1. C4SiGe5 (space group Cm): r²SCAN mean distance from the C site to its 4 nearest neighbours 1.869 Å
2. CSi2 (space group C2/m): r²SCAN mean distance from the C site to its 4 nearest neighbours 1.856 Å